| Compound | Symmetry | System | Method | Result |
|---|---|---|---|---|
| SnPtS4 | C2/m | sheet, 2 layers | r2SCAN | hole mass (harmonic mean over directions) 0.450 m_e |
| Cu4BrCl3 | P-43m | - | PBEsol | hole mass (harmonic mean over directions) 0.607 m_e; shear modulus (Hill average) 11.16 GPa; Young's modulus (Hill average) 31.54 GPa; highest zone-centre vibration of the computed cell 247.6 cm⁻¹; energy of mixing from CuCl and CuBr in the F-43m structure 2.385 meV/atom; Poisson's ratio (Hill average) 0.413 |